Simulation summary

Within r²SCAN+rVV10, cubic In2SiCl6 (No. 225) is found to have a magnetic moment of 0.00 μ_B/atom.
Within r2SCAN, orthorhombic Ni3Co2Ce (No. 65) is found to have a magnetic moment of 0.53 μ_B/atom.
Within rev-vdW-DF2, K2PdBr6 (Fm-3m) is found to have a magnetic moment of 0.00 μ_B/atom.
Within r²SCAN+rVV10, Th3P4-type Th3Sb4 is found to have a magnetic moment of 0.00 μ_B/atom.
Within r2SCAN, Gd2Hf2O7 (Fd-3m) is found to have a magnetic moment of 0.00 μ_B/atom.
hexagonal ReCrK2O6 (No. 186) was studied in r²SCAN+U, where its magnetic moment equals 0.00 μ_B/atom.
cubic GaAg2Sc (No. 225) was studied in r2SCAN, where its magnetic moment equals 0.00 μ_B/atom.
orthorhombic Ga2SrS4 (No. 66) was studied in r²SCAN+rVV10, where its magnetic moment equals 0.00 μ_B/atom.
BiCdO2I (Cmcm) was studied in HSE06, where its magnetic moment equals 0.00 μ_B/atom.
cubic BiPdCe (No. 216) was studied in r2SCAN, where its magnetic moment equals 0.00 μ_B/atom.
orthorhombic FeLiS2 (No. 33) was studied in PBE, where its magnetic moment equals 0.00 μ_B/atom.
tetragonal Ac3TlK2Se6 (No. 141) was studied in r²SCAN+rVV10, where its magnetic moment equals 0.00 μ_B/atom.
magnesite (MgCO3) (No. 167) was studied in HSE06, where its magnetic moment equals 0.00 μ_B/atom.
cubic Ti2Sc2As3 (No. 199) was studied in r2SCAN, where its magnetic moment equals 0.04 μ_B/atom.
Lu2ZrO4Te (P4/mmm) was studied in r2SCAN, where its magnetic moment equals 0.00 μ_B/atom.
monoclinic ReNiBiO6 (No. 9) was studied in r²SCAN+U, where its magnetic moment equals 0.00 μ_B/atom.